r2SCAN meta-GGA predicts that N_i[0] in orthorhombic Ti2NbAl9 in Immm (36 atoms per supercell) has an average DOS within approximately ±0.4 eV of the Fermi level of 0.293 states/eV per atom. r2SCAN meta-GGA gives Sb substituting for Hg in CdHgTe2 in P3m1 (1 in 9) (remark: doubtful) a substitution energy of 1.6 eV.